{"formula": "2H-WSe2 (P63/mmc) with Re on 2% of the W sites (3.2×10²⁰ cm⁻³)", "case": "bulk layered crystal, periodic array of neutral dopants, at the undoped r2SCAN+rVV10 lattice, site symmetry mm2, no spin-orbit coupling", "xc": "LAK on r2SCAN+rVV10 geometries", "remark": "not checked against measurements; another form is close in energy, and other methods may prefer it", "magnetic moment per dopant atom [μ_B]": 1, "μ(Re) [μ_B]": 0.58, "moment carried by the atoms neighbouring rhenium [μ_B]": 0.06}
{"formula": "amorphous HfO2 with 6.7 OH groups/nm²", "case": "I atom (bonded to Ti; accepting 2 H bonds from O; one of 3 alike) of intact adsorbed TiI4, coverage = 0.84/nm2", "xc": "r2SCAN on r2SCAN+rVV10 geometries", "remark": "one small patch, and a learned potential made the glass", "Q_Bader of I (ground state) [e]": -0.53, "Bader charge on I in the core-hole state, including the charge of the hole [e]": 0.07, "gain in QTAIM electron population of the adsorbate due to the core hole (exaggerates the charge transfer)": 0.15, "range (max − min) of I 3d5/2 shifts over like atoms in the initial-state approximation [eV]": 0.16}
{"formula": "zinc-blende gallium(III) phosphide", "case": "Ni_{Ga} center, overall spin moment 3 μB when the defect charge is 0, 2 μB when it is -1", "xc": "r2SCAN + one-dimensional multiphonon theory with HSE06 coupling", "remark": "from an extrapolated curve; such values missed their lab check badly, and real capture can be far faster", "hole capture cross-section σ_p at 300 K via direct multiphonon emission, defect charge q = -1 before capture [cm²]": 5.1e-16}
{"formula": "WO3 (tungstic oxide)", "sg": "#14", "case": "N_{O} center, 4e position, CN = 2 (W), average neighbour distance 1.97 Å", "xc": "DD-RSH-CAM", "remark": "an unsure finite-size correction; a charge may not be stable; the carriers may be the host's own; this method missed its lab check", "(7+/6+) thermodynamic transition level above the valence band edge [eV]": 0.91, "(7+/6+) thermodynamic transition level below the conduction band edge [eV]": 2.95}
{"formula": "an intermediate of the gas-phase ligand exchange CuI + AlH(CH3)2 → CuH + Al(CH3)2I", "case": "singlet, with both the old and the new bonds", "xc": "ωB97X-D3(BJ)", "ΔS with respect to the free reactants at 298 K and 1 bar [J/(mol K)]": -156.4, "length of the additional Cu-Al bond between the two reactants [angstrom]": 2.44, "Mayer bond order for the additional inter-reactant Cu-Al bond": 0.36, "Hirshfeld charge of the first reactant fragment [e]": 0.16}
{"formula": "O_i in the interfacial region of HfO2 on Si(001)", "case": "0.9 Å into the amorphous HfO2 from interface 2, the lower (001) face of Si against HfO2, bonded to 1 Hf + 1 Si at charge 0, bonded to 1 Hf + 1 Si at charge -2", "xc": "HISS", "remark": "one site in one model; its rebonding leaves an atom further out short of a bond; the defect moves or rebonds away from this site; the same calculation in HSE06 missed its lab check", "effective correlation energy U for defect charge q = -1 [eV]": -3.25}
{"formula": "atomic H adsorbed on Si-terminated IrSi(011) (axes b < a < c) precovered with 5.7 F per nm²", "case": "1.57 nm² cell", "xc": "rev-vdW-DF2", "remark": "the surface itself rearranges; an adsorbed state may be short-lived; the layer has a lower arrangement that the search missed", "adsorbate net charge from Bader charge analysis [e]": -0.02, "ΔΦ_ads [eV]": -0.02, "highest harmonic vibrational frequency of the adsorbate [cm⁻¹]": 2168}
{"formula": "individual Fe atom on the (110) surface of Cu", "xc": "r2SCAN+rVV10", "remark": "the adatom is metastable, as it's lower once it enters or rearranges the surface", "energy change for site exchange with a surface atom [eV]": -0.003}
{"formula": "In-Zn-O in the amorphous phase (In:Zn at. ratio 2:1)", "case": "In atom (bonded to 6 O; 3.70 Å from the defect) at an O vacancy (charge 0; the missing O was bonded to 2 In and 1 Zn; nearest metals In at 1.5 Å, In at 1.9 Å, Zn at 2.1 Å, Zn at 3.6 Å and In at 3.6 Å)", "xc": "r2SCAN", "remark": "such values missed their lab check, which had only other elements; a learned potential made the glass; includes a lasting rearrangement of the glass", "C_Q (e²qQ/h) of ¹¹⁵In [MHz]": 258, "asymmetry parameter of the nuclear quadrupole interaction": 0.83}
{"formula": "HfC (hafnium monocarbide)", "sg": "#225", "case": "vacancy-mediated migration of Sc, on the Hf sublattice, in a pair with one Hf vacancy", "xc": "r2SCAN", "remark": "not checked against measurements; a lower path may be missing; activation energies built on it missed their lab check", "E_m (3D) [eV]": 5.59, "highest saddle-point energy for solute jumps, relative to the most stable solute–vacancy pair [eV]": 5.54}
{"formula": "Ta (tantalum metal)", "sg": "#229", "case": "random distribution of Cu on the Ta sublattice, 6.0 for every 100 atomic sites of the perfect crystal", "xc": "PBEsol", "N(E_F) [states/(eV atom)]": 1.1}
{"formula": "reaction Ru(Me-amd)2(CO)2* → Ru(Me-amd)(CO)2* + Me-amd* on Al-terminated RuAl(100) precovered with 2.5 CH3 per nm²", "case": "1.61 nm² cell, Me-amd: N,N'-dimethylacetamidinate", "xc": "harmonic transition-state theory on RPBE//rev-vdW-DF2", "remark": "the barrier may be far too high, as the path may not begin at the reactant's lowest pose; any barrier to entering the layer is left out; DFT didn't follow the whole path; may be too fast, as any rise to the separated fragments isn't counted", "log₁₀ of the reaction probability per gas-surface collision at 300 °C, without blocking by the layer": -13.1}
{"formula": "freestanding (-111)-oriented monoclinic Hf0.5Zr0.5O2 (P21/c) thin film with a thickness of 6 cation layers", "case": "alternating Hf and Zr layers, bare, 1 Ba and 1 V_O per 44 Å² cell with Ba substituted for Hf, dopants in the outermost cation layer", "xc": "PBEsol on r2SCAN+rVV10 geometries", "remark": "not checked against measurements", "ΔE_sol per Ba, B1 BaO → m-HfO2 [eV per Ba]": -1.118, "change in vacuum-level offset upon doping (face nearer the dopants minus far face) [eV]": -1.77}
{"formula": "the reaction SiCl2CH3* → SiClCH3* + Cl* on Si-terminated Mo5Si3(110)", "xc": "optB88-vdW//rev-vdW-DF2", "remark": "not checked against measurements", "Δ_rE for separately adsorbed species [eV]": -0.75}
{"formula": "cubic Y2O3", "sg": "Ia-3", "case": "Al on Y's site next to N on O's site, charge +3, C1 symmetry, local vibrational mode: the highest of 6", "xc": "r2SCAN", "mode kinetic energy fraction on the defect N": 0.64, "modal KE fraction (O neighbour, 1.48 Å from defect N)": 0.17, "modal KE fraction (O neighbour, 1.51 Å from defect N)": 0.13, "mode kinetic energy fraction on the defect Al": 0.04, "angle between ⟨110⟩ and the displacement of the defect N atom [°]": 7}
{"formula": "Ta_Hf point defect close to the interface of amorphous HfO2 on amorphous InGaZn4O7", "case": "0.8 Å into the amorphous HfO2 from interface 1, at a site bonded to 5 O, Fermi level at the VBM of amorphous InGaZn4O7, against bcc Ta and hcp Hf", "xc": "r2SCAN", "remark": "one site in one model; includes a wider rearrangement of the stack; not checked against measurements", "formation energy (q = +1) [eV]": -0.96}
{"formula": "Ga-Zn-O in the amorphous phase (Ga:Zn at. ratio 2:1)", "case": "Ga atom (bonded to 4 O; 3.82 Å from the defect) at an O vacancy holding two H (charge +2; as one H on metal and a hydroxyl; the missing O was bonded to 2 Ga and 2 Zn; nearest metals Ga at 1.7 Å, Ga at 2.3 Å, Zn at 2.4 Å, Zn at 2.5 Å and Ga at 3.5 Å)", "xc": "r2SCAN", "remark": "such values missed their lab check; a learned potential made the glass", "⁷¹Ga quadrupolar coupling constant C_Q [MHz]": -12.1, "asymmetry parameter of the nuclear quadrupole interaction": 0.56}
{"formula": "reaction of HCl with Zn(OH)(H2O)2–SH (model compound for ZnS) that cleaves the Zn–S linkage in aqueous solution", "case": "microsolvated by 3 additional H2O, c(preassociated etchant) = 1 mol/L, entering ligand first adds to the metal center", "xc": "LC-ωPBE-D3(BJ)/SMD//B3LYP-D4", "remark": "this method missed its lab check; the metal has fewer neighbors than in many solids, so may react far more easily than its film; the metal may hold too few waters; ωB97M-V's barriers on metals are below measured ones", "activation free energy at 25 °C (largest rise from the reactants or any earlier minimum) [kJ mol⁻¹]": 68.2, "decadic logarithm of the Eyring–Polanyi rate per bond in s⁻¹ at 25 °C with the pre-formed etchant complex at 1 mol dm⁻³": 0.8}
{"formula": "Al2O3/GaN(0001)", "case": "O atom (bonded to 4 Ga at 1.97 to 2.14 Å; 0.2 Å from the defect's centre; 1.6 Å into the GaN from the interface at the Ga face (0001) of GaN) at an N vacancy (charge +3; 1.5 Å into the GaN from the interface at the Ga face (0001) of GaN) in a stack", "xc": "PBEsol ΔSCF on HSE06 geometries", "remark": "atoms' shifts narrowly missed their lab check; one small model of the interface; the glass has partly ordered; includes a wider rearrangement of the stack; atoms move off their sites; includes this model's interface dipole", "O 1s chemical shift from the average binding energy in the bulk-like region of the amorphous Al2O3 in the absence of the defect [eV]": 0.95, "initial-state contribution to the O 1s core-level shift relative to the mean line position inside defect-free amorphous Al2O3 [eV]": 2.33, "total minus initial-state O 1s BE shift, both measured from the mean line inside the amorphous Al2O3 with the defect absent [eV]": -1.38}
{"formula": "decomposition of SiI3CH3* into SiI2CH3* and I* over Si/Ti-terminated TiSi2(131) in the C54 phase (lattice constants ordered a < b < c)", "xc": "optB88-vdW//rev-vdW-DF2", "remark": "the same calculation in rev-vdW-DF2 missed its lab check; it probably has a faster way to split; further bonds break past the saddle", "transition-state energy relative to the gas-phase reactant [eV]": -2.72}
{"formula": "Ga-Zn-O in the amorphous phase (Ga:Zn at. ratio 1:5)", "case": "Ga atom (bonded to 5 O; to 4 O without the defect; 3.44 Å from the defect) at an O vacancy holding two H (charge 0; as two H on metals; the missing O was bonded to 2 Ga and 1 Zn; nearest metals Ga at 1.8 Å, Zn at 2.0 Å, Ga at 2.8 Å, Zn at 3.2 Å and Zn at 3.3 Å)", "xc": "HSE06 on r2SCAN geometries", "remark": "such values missed their lab check; a learned potential made the glass; includes a lasting rearrangement of the glass; the sign means little, as η is near 1", "⁷¹Ga quadrupolar coupling constant C_Q [MHz]": 7.7}
{"formula": "antiparallel bilayer of GaSe-type AlSe on SnS2 in AbC CbbC stacking", "case": "stacking listed bottom to top, anions in uppercase, layers strained to a common in-plane lattice constant", "xc": "rev-vdW-DF2", "remark": "not checked against measurements", "potential step ΔV (upper minus lower vacuum) [mV]": 53.2}
{"formula": "OH/H-terminated GaAs(110) surface, with one OH atop every topmost Ga and one H atop every topmost As", "case": "recoil ejection of OH from the surface, COM kick to OH along the outward normal, 1 O-Ga bond to slab, group's O at depth 0.49 Å from topmost atom, A_cell = 1.35 nm², T = 0 K", "xc": "r2SCAN", "d(O–Ga) for the bond to the surface before the kick [angstrom]": 1.82, "O-H bond distance internal to the group, pre-kick [angstrom]": 0.97, "Σq_Bader of the group before the kick [e]": -0.64, "QTAIM charge of the kicked O atom prior to the kick [e]": -1.26, "avg. Bader charge (bonded Ga neighbors, pre-kick) [e]": 1.09}
{"formula": "surface reaction AlF2* → AlF* + F* on aluminum-terminated D023-ZrAl3(110)", "xc": "rev-vdW-DF2", "r(Al···F) of the scissile bond in the transition structure [angstrom]": 3.31, "magnitude of the imaginary frequency at the transition state in the rigid-slab approximation [cm⁻¹]": 74, "net charge on the adsorbate at the saddle point (Bader partitioning) [e]": -1.10, "ZPE difference between transition state and initial state [eV]": -0.02}
{"formula": "bare AlN(10-10)", "case": "ordered monolayer of the phosphonic acid C11H25O4P (R-PO(OH)2 → RPO3H* + H*, R = 11-hydroxyundecyl, H* on a surface anion)", "xc": "BEEF-vdW on rev-vdW-DF2 geometries", "remark": "this kind of calculation missed its lab check; at one density or more, protons moved, so the layer isn't quite the equation's product; at one density or more, the molecules pull a cation off the surface, and may etch it", "most stable coverage by energy per molecule (among 2.59, 3.24 and 4.32) [molecules/nm²]": 3.24}
{"formula": "a-InGaZnO (In:Ga:Zn = 5:1:3)", "case": "O atom (bonded to 1 In and 3 Zn; 2.97 Å from the defect) at an O vacancy holding one H (charge -1; as H on metal; the missing O was bonded to 2 In, 1 Ga and 1 Zn; nearest metals Ga at 1.8 Å, In at 2.1 Å, In at 2.2 Å, Zn at 2.2 Å and In at 3.5 Å)", "xc": "r2SCAN", "remark": "not checked against measurements; a learned potential made the glass; it may ionize in a larger cell; metals trap two of the electrons, and in HSE06 such forms are almost never as stable as charge +1; without the cell's charged background, about 0.2 eV higher per unit of positive charge; with the core hole its sign may differ", "O 1s binding energy shift in the initial-state approximation, relative to the O mean in the pristine film [eV]": -0.06, "initial-state O 1s core-level binding energy shift relative to the same atom in the defect-free structure [eV]": -0.17}
{"formula": "Ga-Zn-O in the amorphous phase (Ga:Zn at. ratio 1:2)", "case": "O atom (of a hydroxyl; neighbours Ga at 1.88 Å (which has 4 O), Zn at 1.96 Å (4 O); H at 0.993 Å; 0.99 Å from the defect) at interstitial H (charge +1; as a hydroxyl; nearest metals Zn at 2.4 Å, Ga at 2.4 Å, Zn at 2.5 Å, Zn at 2.7 Å and Ga at 2.9 Å)", "xc": "r2SCAN", "remark": "such values missed their lab check; a learned potential made the glass", "nuclear quadrupole coupling constant C_Q of ¹⁷O [MHz]": 5.96, "asymmetry parameter of the nuclear quadrupole interaction": 0.66}
{"formula": "Br-doped SnO2 (P42/mnm, 1.04% of O sites substituted, 5.7×10²⁰ cm⁻³)", "case": "periodic neutral dopants on C_2v sites, pristine r2SCAN cell, no SOC", "xc": "r2SCAN", "remark": "the same calculation in HSE06 missed its lab check; another form is close in energy, and other methods may prefer it", "optical effective mass along the c axis (undoped host, rigid bands, same electron concentration) [m0]": 0.303, "free-carrier optical mass for light polarized perpendicular to c (rigid-band host, equal electron concentration) [m0]": 0.369}
{"formula": "Co(0001) (clean surface)", "case": "N atom (bonded to 3 C, and to Co of the surface) of intact adsorbed NEt3, coverage = 1.19/nm2", "xc": "r2SCAN+rVV10", "N–C bond length [angstrom]": 1.49, "distance from adsorbate N to the bonded surface Co atom [angstrom]": 2.28, "vertical position with respect to the top non-H surface atom prior to adsorption [angstrom]": 2.6}
{"formula": "threefold-coordinated Ge atom with one dangling bond and three Ge neighbours, near the interface between GeO2 and Ge(110)", "case": "0.9 Å into the Ge from interface 1, total charge 0, reaction: Ge• + H2 → Ge-H + H", "xc": "RPBE", "remark": "one path at one site in one model; the released atom ends up bonded, not free; may include a change elsewhere in the stack; not checked against measurements", "E_TS − E_IS [eV]": 0.72, "E_a,rev [eV]": 0.37, "total-energy change from initial to final state [eV]": 0.35}
{"formula": "polar orthorhombic (Pca21) Hf0.5Zr0.5O2 with Mg on 3.12% of the cation sites and compensating vacancies on 1.56% of the O sites", "case": "(001) film at +1% biaxial strain, one quasi-random Zr16Hf15MgO63 cell, uniform polarization reversal with the polar and spacer layers swapping roles", "xc": "LDA", "remark": "not checked against measurements", "ferroelectric switching barrier [meV per formula unit]": 41.0, "ΔE between final and initial polarization states, E_final − E_initial, with dopants kept on their original sites [meV per formula unit]": 16.6, "c-axis spontaneous polarization, half the polarization change on switching [μC/cm2]": 50.1}
{"formula": "amorphous In-Ga-Zn oxide (In:Ga:Zn = 1:3:6)", "case": "Zn atom (bonded to 4 O at 1.91 to 2.08 Å), defect-free, quenched sample 6", "xc": "HSE06 on r2SCAN geometries", "remark": "such values missed their lab check; a learned potential made the glass", "zinc-67 quadrupolar coupling C_Q [MHz]": -24.0}